| Formula | Space group | Method | ΔHf [eV per atom] |
|---|---|---|---|
| Ir2PdAl8 | No. 71 | DFT-r2SCAN | -0.62 |
| Li10B14O25Br2 | F23 | DFT-r2SCAN | -2.53 |
| Li2HgGa2Br6 | No. 2 | r²SCAN+rVV10 | -1.00 |
| Pd4Cu5 | No. 71 | DFT-r2SCAN | -0.09 |
| CaCo2GeSi | No. 107 | DFT-r2SCAN | -0.47 |
| C14H12BBrF4O2 | No. 2 | r²SCAN+rVV10 | -0.53 |
| ZrRuGe2 | No. 55 | DFT-r2SCAN | -0.66 |
| V5Mn | Imma | DFT-r2SCAN | -0.06 |
| Sr4Mg3Ga2 | No. 12 | DFT-r2SCAN | -0.21 |
| Ni3PtGa2 | No. 65 | DFT-r2SCAN | -0.36 |
| Hf2Ir6B | No. 225 | DFT-r2SCAN | -0.92 |
| Sr2AgIn2 | C2/m | DFT-r2SCAN | -0.47 |
| C12H19BiN2O4S | No. 7 | r²SCAN+rVV10 | -0.28 |
| C18H16B2F8N4 | No. 2 | r²SCAN+rVV10 | -0.67 |
| Y5RuPd2 | No. 55 | DFT-r2SCAN | -0.58 |
| Cs3YTh2S6 | No. 12 | r²SCAN+rVV10 | -2.01 |
| ordered Hf0.5Zr0.5Pd2Al | No. 187 | DFT-r2SCAN | -0.85 |
| Sc4TaRh5 | No. 123 | DFT-r2SCAN | -0.92 |
| Nb2Pt9Al | No. 123 | DFT-r2SCAN | -0.68 |
| CaPd3B | No. 11 | DFT-r2SCAN | -0.58 |
| Sr2TiSnO6 | No. 225 | DFT-r2SCAN | -2.95 |
| FeMo2Se4 | P-1 | DFT-r2SCAN | -0.54 |
| Au4InGaBi2 | P2/m | DFT-r2SCAN | -0.06 |
| InAlSe3 | No. 169 | r²SCAN+rVV10 | -0.85 |